First-principles data

Task: estimate the TASK result for Cs2FeBrF6 (I4/mmm).
Answer: highest spin moment of any atom 4.294 μB

Q: What does PBEsol+SOC give for cubic Cu3Nb (No. 221) (remark: doubtful)?
A: The highest spin moment of any atom is 0.441 μB.